Q: What does r2SCAN meta-GGA give for the (10-11) surface of Ta4AlC3 in P63/mmc?
A: The γ_surf is 2.47 J/m².

Task: estimate the r2SCAN meta-GGA result for the (312) face of Mg₅Se₄S in I4̄.
Answer: γ_surf 0.57 J/m²

Q: What does r2SCAN+U give for the (011) surface of Cr8O21 in P-1?
A: The γ_surf is 0.34 J/m².

Q: What does r2SCAN meta-GGA give for the (011) face of BaAlGe₅O₂N₇ in P1 (remark: may be polar)?
A: The γ_surf is 1.71 J/m².

Q: What does r2SCAN+rVV10 give for the (112) face of MgCdSe₂ in P4̄m2?
A: The γ_surf is 0.56 J/m².

Q: What does r2SCAN meta-GGA give for the (112̄) face of Na₁₃Pb₂ in P1̄?
A: The γ_surf is 0.28 J/m².

Task: estimate the r2SCAN meta-GGA result for the (111) surface of Ca2Pt2Ge in Fdd2.
Answer: γ_surf 0.99 J/m²

Q: What does r2SCAN meta-GGA give for the (230) face of Mg₄Te₃Se in Pmn2₁?
A: The γ_surf is 0.38 J/m².

Q: What does r2SCAN+rVV10 give for the (111) surface of Hg2InBi5 in Cm?
A: The γ_surf is 0.43 J/m².

Q: What does r2SCAN meta-GGA give for the (303̄1) face of ScFeGe in P6̄2m?
A: The γ_surf is 1.73 J/m².

Q: What does r2SCAN meta-GGA give for the (11-20) surface of CdGaPS in R3m?
A: The γ_surf is 0.60 J/m².

Task: estimate the r2SCAN meta-GGA result for the (101) face of TiO(SO₄) in P2₁2₁2₁.
Answer: γ_surf 0.67 J/m²